DFT results

C10H6Te2 in P-1 (at 0.5 GPa) was studied in HSE12, where its calculated min. direct gap equals 3.045 eV.
Within HSE06+D3(BJ), rhombohedral Cu2Se3 in R-3m is found to have a mean atomic volume of 16.6 Å3/atom.
monoclinic Be2ZnCd5S8 in C2 was studied in MACE-MPA-0 (machine-learned potential), where its shear modulus (VRH average) equals 24.42 GPa, its polycrystalline Young's modulus (Hill) equals 64.37 GPa, its Poisson's ratio (Voigt–Reuss–Hill average) equals 0.318, its longitudinal sound velocity v_l (polycrystalline) equals 4.611 km s⁻¹, its v_t (polycrystal) equals 2.382 km s⁻¹ and its Debye temperature from elastic wave velocities equals 284.4 K.
cubic V4N in Pm-3m (under biaxial strain of +0.5% in the (110) plane) was studied in r²SCAN, where its calculated bandgap equals 0.00 eV.
Within PET-OMAD-S (machine-learned potential), MgRh4In3 in Cmmm is found to have a mean atomic volume of 15.8 Å3/atom.
Within PET-OMat-S (machine-learned potential), Sc2Cu11AuIn2 in I4/mmm is found to have a lowest optical phonon frequency at Γ (imaginary shown as negative) of 58.24 cm-1.
orthorhombic BiInS3 in Cmc21 was studied in PET-OMAD-S+D3(BJ) (machine-learned potential), where its lowest optical phonon frequency at Γ (imaginary shown as negative) equals 29.44 cm-1.
Within PET-OMat-S (machine-learned potential), orthorhombic Mg2Hg3SeTe4 in Immm is found to have a lowest optical phonon frequency at Γ (imaginary shown as negative) of -35.66 cm-1.
monoclinic ZrVSi2O7 in C2 (ferromagnetic (001) sheets with alternating magnetization) was studied in mBEEF, where its net magnetic moment μ equals 0.00 μ_B/atom.
Within r²SCAN, LiSr2AuO4 in P4/mmm is found to have a ΔH_f of -2.12 eV per atom.
IrNi2Si4 in R-3m was studied in PBEsol, where its bulk elastic modulus equals 179 GPa.
Within r²SCAN, rhombohedral MgPb3SnTe5 in R3m (ordered, space group R3m, 7% unlike pairs) is found to have a mass per unit volume of 7.127 g/cm³, a mean nearest-neighbour (NN) spacing of 3.176 Å, an a of 4.511 Å and a lattice parameter c of 111.3 Å.
Within PBEsol, tetragonal VAu5Ag2 in I4/mmm is found to have a net magnetic moment μ of 0.32 μ_B/atom.
PtNi in R-3m was studied in SevenNet-l3i5 (machine-learned potential), where its mean atomic volume equals 13.5 Å3/atom.
Within OFR2, trigonal Al2Ga2N3As in P3m1 ([0001] axis strained uniaxially by -1.2%) is found to have a D(E) averaged from about 0.2 eV below to about 0.2 eV above E_F of 0.099 states/eV per atom, a strain energy per atom of 1.526 meV per atom and a uniaxial tensile stress (negative in compression) of -2.459 GPa.
Cd5HgSTe5 in Pmm2 was studied in HSE06, where its onset of the high-absorption region (α ≥ 10/μm) equals 2.545 eV, its reflectance at 589 nm equals 23.36 %, its n at 589 nm equals 2.838, its extinction coefficient κ (λ = 589 nm) equals 0.285, its n at 193 nm equals 1.855 and its extinction coefficient κ (λ = 193 nm) equals 1.774.
tetragonal CrFe5Al2 in I4/mmm ([001] axis strained uniaxially by +2.4%) was studied in LDA, where its D(E) averaged from about 0.2 eV below to about 0.2 eV above E_F equals 0.999 states/eV per atom, its spin polarisation near the Fermi level equals 22.80 %, its highest spin moment of any atom equals 1.880 μ_B, its E_MAE (easy axis > 0) equals -0.005 meV per atom, its magneto-crystalline anisotropy energy (MAE) per volume (positive values favour an easy axis) equals -0.071 MJ/m³ and its μ_orb of the most magnetic element equals 0.017 μ_B.
Within rVV10, cubic Ge3Cl8 in F-43c (P = 6 GPa) is found to have an effective mass of electrons of 1.16 m0.
HfTiSnS6 in R-3 (R-3 order with 100% unlike pairs) was studied in optB86b-vdW (remark: doubtful: it includes the strain energy of another functional's geometry), where its total-energy difference E − E(ordered R3) equals 0.148 meV per atom.
monoclinic Pt2NiCo3 in C2/m was studied in PET-OMat-S (machine-learned potential), where its lowest optical phonon frequency at Γ (imaginary shown as negative) equals 97.80 cm-1.
In the lab, unstrained LaNiAl (phase not stated) shows a band gap of 0 eV (a metal, no gap). Within PBEsol, hexagonal LaNiAl in P-62m (+2.4% biaxial strain parallel to (0001), zero out-of-plane strain) is found to have a calculated bandgap of 0.00 eV.
Experiment gives PbZrO3 (Pbam) a refractive index of 2.18 (at 589 nm, middle principal value). orthorhombic PbZrO3 in Amm2 was studied in PBEsol, where its onset of the high-absorption region (α ≥ 10/μm) equals 3.744 eV, its reflectance at 589 nm equals 20.49 %, its n at 589 nm equals 2.654, its extinction coefficient κ (λ = 589 nm) equals 0.000, its n at 193 nm equals 2.340 and its extinction coefficient κ (λ = 193 nm) equals 2.083.
Within r²SCAN, tetragonal Ti4MnAg3 in P4/mmm is found to have a ΔH_f of -0.01 eV per atom.
Within HSE06, tetragonal HfZrN2O in I4mm is found to have a mass per unit volume of 6.006 g/cm³, a mean nearest-neighbour (NN) spacing of 2.019 Å, an a of 3.984 Å, a lattice parameter c of 10.93 Å and a d_avg (Zr site to first-shell neighbours) of 1.958 Å.
rhombohedral Cs3K2AgSb2 in R-3m (-3.6% biaxial strain parallel to (10-10), zero out-of-plane strain) was studied in MACE-MPA-0 (machine-learned potential), where its strain energy per atom equals 15.30 meV per atom and its average in-plane stress (tensile positive) equals -1.699 GPa.
Within HSE06, monoclinic TiNiAl6 in C2 (-2.4% [100] uniaxial strain, lateral dimensions fixed) is found to have a D(E) averaged from about 0.4 eV below to about 0.4 eV above E_F of 0.284 states/eV per atom, a strain energy per atom of 5.441 meV per atom and a uniaxial tensile stress (negative in compression) of -5.097 GPa.
Within mBJ, triclinic Ge6TeSe3S2 in P1 (under biaxial strain of -1% in the (001) plane) is found to have a calculated bandgap of 0.31 eV.
Within MVS, trigonal BeCdHgSe3 in P3m1 (under biaxial strain of -0.5% in the (0001) plane) is found to have a hole effective mass (harmonic mean over directions) of 0.385 m0.
tetragonal CeCoGeH in P4/nmm was studied in LDA (remark: doubtful: the average over energy may be far from the value at the Fermi level itself, and can even change the other way), where its D(E) averaged from about 0.2 eV below to about 0.2 eV above E_F equals 1.460 states/eV per atom.
Within r²SCAN, monoclinic WMoRuCo5 in C2 is found to have a mass per unit volume of 11.96 g/cm³, a mean nearest-neighbour (NN) spacing of 2.497 Å, an a of 9.676 Å, a b-axis length of 8.904 Å, a lattice parameter c of 6.572 Å and a conventional unit cell angle β of 96.54 °.
rhombohedral LaAsO3 in R3m was studied in r²SCAN+D3(BJ) (remark: doubtful: it relaxed to a cell whose proportions differ from the given one's by over 8%), where its hole effective mass (harmonic mean over directions) equals 3.924 m0.
tetragonal Cu4AgAl5 in P4/mmm ([110] axis strained uniaxially by +2.4%) was studied in LDA, where its D(E) averaged from about 0.2 eV below to about 0.2 eV above E_F equals 0.314 states/eV per atom.